1. InGaZnO$_{4}$ in a low-density amorphous state at 5.24 g/cm³, O atom (neighbours Ga at 1.88 Å (which has 5 O), Zn at 1.88 Å (3 O), In at 2.13 Å (5 O); 2.53 Å from the defect) at an O vacancy holding two H (charge +1; as two H on metals; the missing O was bonded to 2 Ga and 2 Zn; nearest metals Ga at 1.8 Å, Zn at 2.1 Å, Ga at 2.7 Å, Zn at 3.0 Å and Zn at 3.6 Å): LAK on r²SCAN geometries (remark: a learned potential made the glass; the structure isn't a minimum in HSE06; this form is never the stable one in HSE06) ¹⁷O isotropic hyperfine coupling constant -44.0 MHz, oxygen-17 principal hyperfine parameter A of smallest magnitude -14.0 MHz, ¹⁷O hyperfine coupling A$_{yy}$ (intermediate-magnitude principal value) -15.0 MHz, ¹⁷O hyperfine tensor eigenvalue of greatest magnitude -102 MHz